{"compound": "TiN(100), starting from the clean surface, with 8.4 N per nm² each exchanged for 2 O", "system": "0.71 nm² cell", "method": "r2SCAN+rVV10", "remark": "a rebuilt layer, which a real surface needn't reach; from a provisional projection", "average O–Ti ICOHP of added O bonded to 3 Ti [eV]": -4.14, "mean O-Ti bond order (ICOBI) for added O bonded to 3 Ti": 0.61}